{"compound": "ZnInAlTe3Se", "space_group": "P1", "method": "hybrid DFT (HSE06)", "computed minimum direct band gap [eV]": 2.09, "computed band gap including spin-orbit coupling [eV]": 1.82, "computed direct gap E_g,dir with spin-orbit coupling included [eV]": 1.85}
{"compound": "C6H10MnN8O", "space_group": "P-1", "method": "hybrid DFT (HSE06)", "computed minimum direct band gap [eV]": 2.57}
{"compound": "technetium chloride TcCl3", "space_group": "C2/m", "method": "r2SCAN+rVV10", "computed minimum direct band gap [eV]": 0.30}
{"compound": "Na3Pu2Cl8", "space_group": "C2/m", "method": "r2SCAN+rVV10", "computed minimum direct band gap [eV]": 0.17, "computed band gap including spin-orbit coupling [eV]": 0.13}
{"compound": "copper molybdenum selenide Cu2MoSe4", "space_group": "I-42m", "method": "hybrid DFT (HSE06)", "computed minimum direct band gap [eV]": 1.79, "computed band gap including spin-orbit coupling [eV]": 1.52}
{"compound": "SrDySi4N7", "space_group": "P63mc", "method": "DFT (r2SCAN)", "remark": "4f levels left out", "computed minimum direct band gap [eV]": 3.57}
{"compound": "Sr2CeMgS5", "space_group": "Cmc21", "method": "hybrid DFT (HSE06)", "computed minimum direct band gap [eV]": 2.20, "computed band gap including spin-orbit coupling [eV]": 1.82, "computed direct gap E_g,dir with spin-orbit coupling included [eV]": 2.05}
{"compound": "C16H16N2O5S", "space_group": "P21", "method": "hybrid DFT (HSE06)", "computed minimum direct band gap [eV]": 4.25, "computed band gap including spin-orbit coupling [eV]": 3.95}
{"compound": "K2AgI3", "space_group": "Pnma", "method": "hybrid DFT (HSE06)", "computed minimum direct band gap [eV]": 3.75, "computed band gap including spin-orbit coupling [eV]": 3.48, "computed direct gap E_g,dir with spin-orbit coupling included [eV]": 3.48}
{"compound": "manganese titanium oxide MnTiO3", "space_group": "Cmcm", "method": "hybrid DFT (HSE06)", "computed minimum direct band gap [eV]": 3.14}
{"compound": "C10H5BrCl2N2", "space_group": "P21", "method": "hybrid DFT (HSE06)", "computed minimum direct band gap [eV]": 4.43, "computed band gap including spin-orbit coupling [eV]": 4.42}
{"compound": "potassium barium neptunium oxide K2BaNpO5", "space_group": "Immm", "method": "hybrid DFT (HSE06)", "computed minimum direct band gap [eV]": 4.06}
{"compound": "Mg(VO)2(PO4)2", "space_group": "C2/m", "method": "hybrid DFT (HSE06)", "computed minimum direct band gap [eV]": 3.90}
{"compound": "lithium iron arsenide LiFeAs", "space_group": "P4/nmm", "method": "hybrid DFT (HSE06)", "computed minimum direct band gap [eV]": 1.02}
{"compound": "lithium barium cerium telluride LiBaCeTe3", "space_group": "Cmcm", "method": "hybrid DFT (HSE06)", "computed minimum direct band gap [eV]": 1.96}
{"compound": "cadmium cobalt fluoride CdCoF6", "space_group": "R-3", "method": "r2SCAN+U", "computed minimum direct band gap [eV]": 2.18}